transition-state theory on RPBE//r2SCAN+rVV10 predicts that the reaction O-H* + Al(OMe)3 → O-Al(OMe)2* + MeOH (first ligand exchange) on α-cristobalite SiO2(101) with 4.9 single silanols per nm² (1.63 nm² cell) (remark: r2SCAN+rVV10 missed its lab check on barriers) has a log10 of the first-order rate constant in s⁻¹ for barrier crossing from the adsorbed state at 100 °C of 10.4, a log10 of the first-order rate constant in s⁻¹ for barrier crossing from the adsorbed state at 200 °C of 10.6, a log10 of the first-order rate constant in s⁻¹ for barrier crossing from the adsorbed state at 300 °C of 10.7 and a log10 of the first-order rate constant in s⁻¹ for barrier crossing from the adsorbed state at 400 °C of 10.7.